First-principles data

* Al_Si near the SiO$_{2}$/Al$_{0.25}$Ga$_{0.75}$N polar-face interfaces, 5.9 Å into the amorphous SiO2 from interface 1, the metal face, (0001), of Al0.25Ga0.75N against SiO2, at a site bonded to 4 O: HSE06 (remark: one site in one model; this method missed its lab check) A$_{iso}$(17O) of the atom with the highest spin population, q = 0 -81.8 MHz
* Si(110) slab with every first-layer Si singly terminated by H, O atom (in OH; bonded to H, and to Si of the surface; donating an H bond to O; one of 2 alike) of reacted H2O2 (split into 2 × OH (on Si)), coverage 0.80 per nm²: PBEsol ΔSCF on r2SCAN+rVV10 geometries (remark: other products may be lower) binding energy E$_{b}$ of the oxygen 1s level with respect to the vacuum level of the surface without adsorbates (calibrated to one measured line) 536.38 eV
* amorphous In-Zn oxide (In:Zn = 5:1), O atom (bonded to 3 In and 1 Zn; to 2 In and 1 Zn without the defect; 3.45 Å from the defect) at an O vacancy (charge +2; the missing O was bonded to 4 In; nearest metals In at 2.4 Å, In at 2.4 Å, In at 2.6 Å, In at 2.7 Å and In at 3.6 Å): LAK on r2SCAN geometries (remark: such values missed their lab check; a learned potential made the glass) electric quadrupole coupling constant C_Q of the O-17 nucleus 4.77 MHz
* H adsorbate on a ferromagnetic Co(0001) slab, the most weakly bound atom of an adsorbed layer of 10.5 H atoms/nm² (5 per cell), with the others left on the surface, most stable site: rev-vdW-DF2 ν$_{min}$(H) (lowest of 3 modes, fixed host) 889 1/cm, intermediate frequency among the three frozen-host vibrational modes of the hydrogen atom 996 1/cm, H local vibrational mode (LVM) frequency, highest of three, host frozen 1167 1/cm
* decomposition of surface-bound CH$_{3}$OH to surface-bound CH$_{2}$OH and H on Rh(111) with 3.0 coadsorbed PF$_{3}$ per nm², 1.01 nm² cell: harmonic transition-state theory on RPBE//rev-vdW-DF2 log10 of the forward rate coefficient in s⁻¹ at 200 °C 4.6, log10 of the forward rate coefficient in s⁻¹ at 300 °C 6.0, log10 of the forward rate coefficient in s⁻¹ at 400 °C 7.0, log10 k$_{b}$ (s⁻¹ per site, unit coverages) at 300 °C 7.0
* amorphous Si2N2O with 1.7 NH2, 3.4 OH and 3.4 NH per nm², etch step (*NH)2(*O)Si(OH) + HF(g) + NH3(g) → (*NH)2(*O)SiF + H2O(g) + NH3(g) (HF replacing OH, with NH3 as the proton's relay), at the Si that starts bonded to O at 1.62, O at 1.66, N at 1.70 and N at 1.73 Å, whose 1.62 Å bond breaks, 1.18 nm² cell: HSE06-D3(BJ)//r2SCAN+rVV10 (remark: r2SCAN+rVV10 missed its lab check on barriers; a higher saddle may lie on the way; a proton is already shared or passed in the adsorbed state; its edge-sharing tetrahedra may be unusually reactive; one patch of a glass that a learned potential made; one site of one small amorphous model; the saddle covers only a later part of the step; the surface is metastable, as it has a lower form) forward barrier from the adsorbed state 1.51 eV, overall E$_{a}$ (max. rise from any state to a later one, incl. desorption) 1.51 eV
* Ti$_{2}$AlN (space group P6$_{3}$/mmc), vacancy-mediated migration of Ge, on Al's site, paired with a vacancy of Al: PBEsol on r2SCAN geometries (remark: not checked against measurements) vacancy–solute binding energy, positive for attraction 0.19 eV
* rutile GeO2 (space group P42/mnm), vacancy of Ge, net spin 2 μB at charge -2 and 1 μB at charge -3: r2SCAN (remark: this method missed its lab check) (-2/-3) level relative to the valence band maximum 0.87 eV, (-2/-3) level's depth below the conduction band minimum 1.63 eV
* beta-Si$_{3}$N$_{4}$, nearest-neighbor Ge$_{\mathrm{Si}}$–Hf$_{\mathrm{Si}}$ pair, charge -1, spin 1/2, about C1 symmetry, nucleus: Si with 4 N at 1.72 to 1.74 Å, 4.61 Å from the atom with the most spin: r2SCAN on HSE06 geometries (remark: this charge is never the stable one) atomic spin population (Voronoi partitioning) 0.021 electrons
* hydroxyl-covered monoclinic HfO$_{2}$($\bar{1}$11) with OH densities of 2.3 nm⁻² (terminal) and 2.3 nm⁻² (bridging), O atom (bonded to C, and to Hf of the surface) of intact adsorbed HCHO, coverage 0.76 per nm²: PBEsol ΔSCF on r2SCAN+rVV10 geometries (remark: not checked against measurements; a bond of the surface opens) chemical shift ΔE$_{b}$ of the oxygen 1s binding energy relative to oxygen bonded to carbon in HCHO vapour -3.70 eV
* V_N–H pair near the Al$_{2}$O$_{3}$/GaN(0001) heterointerface, 4.1 Å into the GaN from interface 1, the Ga face, (0001), of GaN against Al2O3: HSE06 (remark: one site in one model; one charge is only metastable; the passivant doesn't stay bonded at the defect; its depth differs with its charge; this method missed its lab check) (+4/+2) charge transition level above the VBM of GaN -0.26 eV, (+3/+2) charge transition level above the VBM of GaN -0.92 eV
* short-circuited Mo(110)/wurtzite Al$_{0.67}$Sc$_{0.33}$N(0001)/Mo(110) capacitor, 8 cation planes thick, ordered alloy with zigzag chains of the rarer cation, bcc Mo strained to fit the film, abrupt single-domain model, with Pt in place of the metal of the electrode's first plane at its top interface, polarized toward the top interface, planes counted from the interface that the polarization points away from: r2SCAN+rVV10 (remark: not checked against measurements; an electrode reconstructed) out-of-plane polar displacement of cations relative to anions in cation layer 1 0.55 Å, out-of-plane polar displacement of cations relative to anions in cation layer 2 0.52 Å, out-of-plane polar displacement of cations relative to anions in cation layer 3 0.52 Å, out-of-plane polar displacement of cations relative to anions in cation layer 4 0.53 Å, out-of-plane polar displacement of cations relative to anions in cation layer 5 0.52 Å, out-of-plane polar displacement of cations relative to anions in cation layer 6 0.52 Å
* InF3(01-12), ligand transfer F* + Ga(CH3)3 → CH3* + GaF(CH3)2, which hands CH3 to a top In atom (originally bonded to 6 F), 1.17 nm² cell: rev-vdW-DF2//r2SCAN+rVV10 (remark: r2SCAN+rVV10 missed its lab check on barriers; a higher saddle may lie on the way; the barrier may be largely the molecule's release from another site; the saddle may be that of another motion) transition-state energy vs. reactants at infinite separation -0.64 eV, backward barrier from the adsorbed product state 0.62 eV
* 4H-SiC (P63mc) at a substitutional Tl doping level of 7.6×10²⁰/cm³ (1.56% of Si lattice sites), periodic array of neutral dopants, site beside 4 C (hexagonal), at the undoped r2SCAN lattice, site symmetry 3m, no spin-orbit coupling: LAK on r2SCAN geometries (remark: not checked against measurements; another form is close in energy, and other methods may prefer it; the valence band edge is ill-defined) doping-induced valence-band-edge shift ΔE$_{v}$ for the lowest split component (majority spin) -0.201 eV, spectral weight, lowest split VBM level (majority spin) 42 %, energy of the second-lowest majority-spin VBM-derived level relative to the undoped VBM 0.154 eV, spectral weight of the second-lowest VBM-derived level (majority spin) 55 %
* a free-standing (011) film of 8 cation layers cut from polar orthorhombic (Pca21) ZrO2, polar axis c, with 4 H2O taken up on each face per 38 Å² cell: r2SCAN+rVV10 (remark: not checked against measurements; the bare film is only metastable; some molecules are loosely bound and turn easily; sensitive to the arrangement of H) ionisation potential shift relative to the clean slab (measured from the bulk valence band maximum, averaged over the two faces) 0.10 eV
* S vacancy near the interface of amorphous Al$_{2}$O$_{3}$ on one-layer MoS$_{2}$, 1.5 Å into the monolayer MoS2 from interface 1, at a site bonded to 3 Mo: HSE06+D3(BJ) (remark: one site in one model; this method missed its lab check) A$_{iso}$(95Mo) of the atom with the highest spin population, q = -2 34.8 MHz
* rearranged form of bare C54-TiSi2(001), after adsorbing 3.8 I per nm², reaction I(g) → I(surface), 1.57 nm² cell: RPBE//r2SCAN+rVV10 (remark: not checked against measurements; a rebuilt layer, which a real surface needn't reach; r2SCAN+rVV10's magnetism here may be an artefact) average ΔE of reaction over the coverage range from zero to the present coverage -2.47 eV
* bare Al(111) slab, surface Al atom (bonded to 9 Al, and to Si of the adsorbate; 0.2 Å above the adsorbate-free surface's top heavy atom) beside intact adsorbed SiHCl3, coverage 0.91 per nm²: RPBE ΔSCF on r2SCAN+rVV10 geometries (remark: its lab check passed, but had no case like this; partly dissociated, with a bond stretched by over 18%; at best metastable, as a reacted form is lower) Al 2p3/2 core-level binding energy relative to E$_{F}$ (calibrated against one experimental peak) 72.63 eV, Al 2p3/2 CLS relative to the substrate component -0.01 eV
* diffusion of the pair of substitutional Ti and a vacancy on Si sites in bulk C11b WSi2: PBEsol (remark: not checked against measurements) migration energy 1.24 eV
* gaseous CoCp(OH2), name: aqua(cyclopentadienyl)cobalt: CCSD(T)//ωB97X-D3(BJ) (remark: not checked against measurements) first vertical ionization energy 6.13 eV, ionization energy (adiabatic) 6.00 eV, vertical electron affinity 0.27 eV
* Li/P co-doped rocksalt GaN with 4.17% Li and 4.17% P on the cation sites, stress-free, one quasi-random Ga44Li2P2N48 cell: LDA (remark: the same calculation in r2SCAN+rVV10 missed its lab check) energy relative to the wurtzite phase 792.3 meV per formula unit
* body-centered cubic Nb, S$_{\mathrm{Nb}}$: PBEsol (remark: this method makes the host too soft in shear; this method missed its lab check) biaxial strain coefficient of the defect formation energy ((110) plane, tensile positive), lowest value over all orientations -19 meV/%, largest (most positive or least negative) strain derivative of the formation energy among defect orientations, (110) biaxial tension 63 meV/%, slope of defect formation energy vs. axial tensile strain, uniaxial stress in the [100] direction 14 meV/%
* alpha-cristobalite SiO$_{2}$ (101) surface carrying 4.9 × 10¹⁴ single silanols/cm², band of the umbrella of CH3 bonded to N (6 modes per cell) at the reacting site after the step Zn-O-H* + Hf(NMe2)4 → Zn-O-Hf(NMe2)3* + HNMe2 (earlier: ZnMe2 binds at O-H and loses Me as CH4, then H2O replaces the grafted group's Me with OH, releasing CH4), 1.6 nm² cell: rev-vdW-DF2 (remark: such values missed their lab check in r2SCAN+rVV10; the product may have lower forms) harmonic freq. (intensity-weighted avg.) 1411 1/cm
* lone zinc adatom on otherwise adsorbate-free β-Mo$_{2}$N(001), unreacted with the surface: PBEsol (remark: the same calculation in r2SCAN+rVV10 missed its lab check) adatom adsorption energy vs. free atom, sign chosen so that positive means bound 1.78 eV
* ordered GeSe$_{0.75}$S$_{0.25}$ (space group P$\bar{1}$), Re$_{\mathrm{Ge}}$, an ordered alloy, on the 2i site with 1 S + 2 Se neighbours at a mean 2.53 Å: r2SCAN+rVV10 (remark: the spin is unsure) number of singly occupied orbitals in the +1 charge state 2, number of singly occupied orbitals in the 0 charge state 1, number of singly occupied orbitals in the -1 charge state 0.0, Re site-projected magnetic moment inside the PAW augmentation sphere, defect charge +1 1.37 μ_B, Re site-projected magnetic moment inside the PAW augmentation sphere, defect charge 0 0.80 μ_B
* rutile TiO$_{2}$ (space group P4$_{2}$/mnm), Pt$_{\mathrm{Ti}}$, net spin 1 μB at charge +1 and 0 μB at charge 0: DD-r2SCAN (remark: depends on the cell's size; the host also self-traps holes; such values missed their lab check) vertical PL energy, valence band hole captured by the defect at q = 0 0.06 eV, vertical photoionization energy for hole emission from charge state +1 1.59 eV
* bare Cu2O(111), reaction WF6 → WF5* + F* (dissociative adsorption), 1.24 nm² cell: r2SCAN+rVV10 (remark: not checked against measurements; includes a rearrangement of the surface; other bonds change too) binding energy of the reactant to the surface (negative if bound) -1.50 eV
* (001)-oriented polar orthorhombic Hf$_{0.5}$Zr$_{0.5}$O$_{2}$ (space group Pca2_1) between short-circuited (110)-oriented molybdenum electrodes, 8 cation planes thick, ordered alloy, bcc Mo strained to fit the film, abrupt single-domain model, polarization counted from cubic fluorite, with Mo in place of all the outermost cations and 1 O added for each outermost cation at its top interface, polarized toward the top interface, planes counted from the interface that the polarization points away from: r2SCAN+rVV10 (remark: not checked against measurements) Bader charge averaged over the cations in cation plane 7 2.65 e, Bader charge averaged over the cations in cation plane 8 1.87 e
* HfB$_{2}$ (space group P6/mmm), Mn$_{\mathrm{i}}$: optB86b-vdW on r2SCAN geometries (remark: not checked against measurements; may not be converged with the cell's size; it pushes an atom of B off its site) E$_{sol}$(Mn) vs. bulk Mn 8.37 eV
* perovskite-type BaTiO$_{3}$/BaSnO$_{3}$ superlattice with (110) interfaces, 2 and 2 cation planes in turn, stress-free, space group Pma2, pseudocubic axes a ≤ b: PBEsol on r2SCAN+rVV10 geometries (remark: this method missed its lab check) ε$_{∞}$ along a 5.37, ε^∞_bb 5.37, high-frequency dielectric constant along c 5.05
* diamond(100)-(2×1), with one H on each dimer atom, etch step (*C)2(*CH)CH + HCl(g) → (*C)2CHCl + *CH2 (HCl breaking the C-C dimer bond), 1.01 nm² cell: HSE06-D3(BJ)//r2SCAN+rVV10 (remark: not checked against measurements) adsorption energy ΔE$_{ads}$ of the unreacted species (more negative = more strongly bound) -0.17 eV, product energy minus the sum of the isolated reactant energies 1.44 eV
* NbC (space group Fm$\bar{3}$m), Ga diffusing interstitially: r2SCAN net atomic charge of Ga from Bader analysis, lowest-energy state -0.41 e, magnetic moment of the gallium atom in the minimum-energy configuration 0 μ_B, relaxation volume in the lowest-energy state 19.5 Å^3, shortest Ga-C distance in the lowest-energy state 1.94 Å, shortest Ga-Nb distance in the lowest-energy state 2.44 Å